Mg₄MnSe₄Te (space group I-4, tetragonal) / TM / net moment 0.50 μB/atom
GeMn₃ (space group P6₃/mmc, hexagonal) / SOGGA / net moment 1.11 μB/atom; vs experiment: GeMn3 (D0_22, I4/mmm): saturation moment per atom 0.23 μB (298 K, composition Mn3.4Ge)
Fe₂MnSi₃ (space group Cmmm, orthorhombic) / LDA / net moment 0.64 μB/atom
Cu₂In₃Ti₃ (space group P-62m, hexagonal) / LDA / net moment 0.00 μB/atom
Mn₃Pb (space group Pm-3m, cubic) / r²SCAN (remark: not the ground state) / net moment 3.01 μB/atom
CrIr₇ (space group Fm-3m, cubic) / HSE / net moment 0.14 μB/atom
TaCrIr6 (space group P4/mmm) / WC / net moment 0.16 μB/atom
NpOs₂Si₂ (space group I4/mmm, tetragonal) / LDA (VWN) / net moment 0.64 μB/atom